[DFT-PBEsol] Co11Nb5 in P4mm, tetragonal: formation energy = -0.12 eV/atom